[r2SCAN with HSE06 band edges] alpha-Mg2V2O7 in P21/c, Mg on V's site, site 4e at 0.36 0.74 0.03 (remark: further charges may be stable): ε(+/2+) − Ev = 1.45 eV, Ec − ε(+/2+) = 3.33 eV, Ec − ε(0/+) = 2.02 eV, ε(2-/0) − Ev = 3.19 eV, Ec − ε(2-/0) = 1.60 eV, ε(3-/2-) − Ev = 3.53 eV
[HSE06 hybrid DFT] triclinic ordered K₁.₂₅Na₀.₇₅MoO₄ in P1, magnesium substitutional on sodium, site 1a at 0.7 0.36 0.08 (remark: further charges may be stable): ε(0/+) − Ev = 5.15 eV, Ec − ε(0/+) = 0.73 eV
[r2SCAN with HSE06 band edges] paralstonite Ba₀.₅Ca₀.₅CO₃, nitrogen substitutional on oxygen, site 6g at 0.19 0.51 0.64 (remark: further charges may be stable): ε(-/0) − Ev = 2.67 eV, Ec − ε(-/0) = 3.43 eV
[HSE06 hybrid DFT] tetragonal ordered ZnGe₀.₅Si₀.₅P₂ in I4̄, oxygen substitutional on phosphorus: ε(0/+) − Ev = 0.98 eV, Ec − ε(0/+) = 0.91 eV, ε(-/0) − Ev = 0.99 eV, Ec − ε(-/0) = 0.90 eV
[r2SCAN+rVV10 with HSE06 band edges] hexagonal molybdenum sulfoselenide in P6̄m2, interstitial hydrogen: ε(0/+) − Ev = 0.93 eV, Ec − ε(0/+) = 0.06 eV
[r2SCAN+rVV10 with HSE06 band edges] monoclinic Sb₂AsS₂ in C2/m, vacancy on the arsenic sublattice: ε(-/+) − Ev = 0.52 eV, Ec − ε(-/+) = 0.12 eV
[HSE06 hybrid DFT] Ca3Ge4 in P63/m, interstitial H (remark: further charges may be stable): ε(-/+) − Ev = 0.48 eV, Ec − ε(-/+) = 0.22 eV
[HSE06 hybrid DFT] monoclinic HfCu₂Te₃ in C2/m, nitrogen substitutional on tellurium, site 4i at 0.08 0 0.82: ε(-/0) − Ev = 0.02 eV, Ec − ε(-/0) = 0.53 eV
[HSE06 hybrid DFT] tetragonal ordered BaHf₀.₅Ti₀.₅O₃ in P4mm, nitrogen substitutional on oxygen, site 1b at 0.5 0.5 0.96 (remark: further charges may be stable): ε(2+/3+) − Ev = 1.17 eV, Ec − ε(2+/3+) = 2.88 eV, ε(-/2+) − Ev = 1.63 eV, Ec − ε(-/2+) = 2.43 eV
[HSE06 hybrid DFT] trigonal ordered Mg₀.₅Hg₀.₅Se in P3m1, vacancy on the selenium sublattice, site 1a at 0 0 0.63: ε(0/2+) − Ev = 0.90 eV, Ec − ε(0/2+) = 0.25 eV
[r2SCAN+rVV10 with HSE06 band edges] tetragonal ordered Sr₀.₅Ca₀.₅Se in P4/nmm, lithium substitutional on strontium (remark: further charges may be stable): ε(-/0) − Ev = 0.44 eV, Ec − ε(-/0) = 2.55 eV
[r2SCAN with HSE06 band edges] Na8GeAs4 in Fd-3m, As vacancy: ε(+/2+) − Ev = 0.13 eV, Ec − ε(+/2+) = 0.57 eV, ε(0/+) − Ev = 0.69 eV, Ec − ε(0/+) = 0.02 eV